Computed values

| Crystal | Symmetry | Method | Elastic tensor component C11 [GPa] | Elastic tensor component C12 [GPa] | Elastic tensor component C13 [GPa] | Elastic tensor component C22 [GPa] | Elastic tensor component C23 [GPa] | Elastic tensor component C33 [GPa] |
|---|---|---|---|---|---|---|---|---|
| SrIr2Ga2 | Fddd | r²SCAN | 107 | 68.9 | 77.6 | 187 | 92.5 | 165 |